First-principles data

## the reaction RuO(Cp)* → Ru(Cp)* + O* on Ru(0001)
optB88-vdW//rev-vdW-DF2 results
remark: this method puts whole depositions too far uphill
reaction energy (each species adsorbed separately): -0.67 eV

## the reaction SiH3F* → SiH2F* + H* on Mo(111)
r²SCAN+rVV10//rev-vdW-DF2 results
remark: not checked against measurements
reaction energy (each species adsorbed separately): -1.82 eV